DFT results

GeS<sub>2</sub>O<sub>8</sub> (No. 14)
functional: r2SCANh
calculated electronic band gap: 4.4 eV

Fe2TaSi (Fm-3m)
functional: r2SCAN meta-GGA
atomic volume: 12 Å^3/atom

Sc<sub>4</sub>Ba<sub>3</sub>O<sub>9</sub> (No. 166)
functional: r2SCAN meta-GGA
atomic volume: 14 Å^3/atom

Ta3Os (I4/mmm)
functional: DFT (PBE)
atomic volume: 17 Å^3/atom

Ir<sub>2</sub>Na<sub>2</sub>K<sub>4</sub>O<sub>7</sub> (No. 12)
functional: r2SCAN meta-GGA
net spin moment: 0.0 μB/atom

Tl2Pb2Se3 (R-3m)
functional: HSE06 hybrid DFT
calculated electronic band gap: 0.3 eV

TaGdSr<sub>2</sub>O<sub>6</sub> (No. 87)
functional: HSE06 hybrid DFT
calculated electronic band gap: 5.2 eV

IrCoS<sub>3</sub> (No. 33)
functional: r2SCAN+rVV10
ρ<sub>calc</sub>: 7.90 g/cc
E<sub>hull</sub> (compound itself excluded from the hull): 31 meV atom⁻¹
cohesive energy (E<sub>coh</sub>): 4.87 eV/atom